First-principles data

When a 2D slab of Pb₂TeSe is calculated with DFT (PBE), the average distance from each atom to its closest neighbor is 2.924 Å, the distance between the outermost atomic planes is 3.113 Å, the unit-cell parameter a is 4.520 Å, the b is 4.599 Å and the average distance from the Pb site to its first coordination shell is 3.104 Å.
When rhombohedral indium(III) oxide (under biaxial strain of +3% in the (0001) plane, other dimensions fixed) is calculated with DFT (PBEsol), the average distance from each atom to its closest neighbor is 2.183 Å, the shortest O nearest-neighbour distance is 2.183 Å and the largest O–ligand distance in the first coordination shell is 2.301 Å.